Computed values

Fe<sub>2</sub>VAl in P4/mmm; r2SCAN; reflectance trough wavelength 480 nm; minimum reflectance of the dip 57 %
CsSnBi in P6<sub>3</sub>mc; HSE06; calculated energy band gap 0.23 eV
Sr<sub>2</sub>Zn<sub>3</sub>InGa<sub>4</sub> in P-4m2; r2SCAN (remark: metallic, and in good metals electrons carry most of the heat); K/G 1.54; P-wave velocity V<sub>P</sub> 4.22 km/s; v<sub>t</sub> 2.49 km/s; Debye sound velocity v<sub>D</sub> 2.76 km/s; Debye temp. 297 K; minimum phonon thermal conductivity 0.67 W m-1 K-1
Zr<sub>2</sub>GaSi in Amm2; r2SCAN; B<sub>0</sub> 135 GPa
LiCa<sub>3</sub>RuO<sub>6</sub> in R-3c; r2SCAN; m<sub>e</sub>* 4.80 m0
Ba<sub>2</sub>SrGa<sub>2</sub> in Immm; r2SCAN; reflectance trough wavelength 400 nm; minimum reflectance of the dip 39 %
C<sub>15</sub>H<sub>9</sub>ClO<sub>2</sub> in P-1; r2SCAN+rVV10; shortest C–H distance 1.08 Å; shortest C–O distance 1.21 Å; C–C nearest-neighbor distance 1.35 Å; shortest C–Cl distance 1.74 Å
Ba<sub>2</sub>Sn<sub>3</sub>Sb<sub>6</sub> in Pnma; r2SCAN+rVV10; mean atomic volume 33.6 Å³/atom
Ca<sub>9</sub>Ga<sub>10</sub>Nb<sub>2</sub>Si<sub>6</sub>O<sub>42</sub> in P1; r2SCAN; number of electrons in occupied 3p states per Si atom 0.9; occupied Si 3p band centre relative to the VBM -3.69 eV; number of electrons in occupied 2p states per O atom 5.1; occupied O 2p band centre relative to the VBM -2.08 eV
CuCrF<sub>6</sub> in P-1; r2SCAN+U; mean Bader effective charge Q<sub>B</sub> of Cu 1.52 e; mean Bader effective charge Q<sub>B</sub> of Cr 2.35 e; mean Bader effective charge Q<sub>B</sub> of F -0.65 e
YZrFe<sub>8</sub>B<sub>2</sub> in P6/mmm; r2SCAN; spectral reflectance R(λ) at 450 nm 54 %; spectral reflectance R(λ) at 550 nm 55 %; spectral reflectance R(λ) at 633 nm 58 %; spectral reflectance R(λ) at 650 nm 58 %
Cs2SiS3 in C2/m; r2SCAN+rVV10; electron m* at 18° relative to [101] 0.83 m0; m<sub>e</sub>* along b 2.4 m0; electron m* at 4° relative to [10−1] 2.9 m0
Ni<sub>2</sub>InGe in P2<sub>1</sub>/m; r2SCAN; E<sub>f</sub> -0.20 eV per atom
C14H9NOS in P21; r2SCAN+rVV10; hole mass along the b-axis 8.2 m0; hole mass 3° off the a-axis 15 m0
CsUWO<sub>6</sub> in Imma; r2SCAN+U; n-type DOS effective mass 1.7 m0; N<sub>C</sub> (300 K) 5.5e+19 per cm³; energy of the next same-spin conduction band above the lowest conduction band 0.00 eV; hole DOS mass m<sub>dh</sub> 38 m0; VB effective density of states at room temperature 5.9e+21 per cm³; energy separation to the next valence band of the same spin 0.00 eV
Ta<sub>2</sub>CuGa<sub>3</sub> in P6<sub>3</sub>/mmc; r2SCAN; absorptive part ε<sub>2</sub> of the interband dielectric function averaged from 800 to 2500 nm 35